| Formula | Space group | Theory | Result |
|---|---|---|---|
| C₅HfNbTaTi₂ | Cm | DFT (r2SCAN) | atomic volume 11 A^3/atom |
| CoMnO₁₀Si₂Sr₂ | P-1 | hybrid DFT (HSE06) | calculated Eg (direct) 2.05 eV |